Simulation summary

OFR2 run on Ir7Cu in Fm-3m, on the lattice of Pt7Cu (remark: doubtful) finished: mean density of states in a window of roughly ±0.2 eV centred on E_F = 1.474 states/eV per atom
MACE-MPA-0+D3(BJ) (machine-learned potential) run on CsScS2 in P6_3/mmc, hexagonal, -3% uniaxial strain along [1-100] finished: mean atomic volume = 25 A^3/atom
DFT (r2SCAN) run on GaAl3Sb3As in Pmm2, orthorhombic, -0.75% biaxial strain in the (100) plane (remark: without LO-TO splitting) finished: maximum zone-center phonon frequency (no LO-TO splitting) = 351 cm⁻¹
PET-OMat-S (machine-learned potential) run on V3Zn6Al2Ga in C2/m finished: bulk modulus B = 116 GPa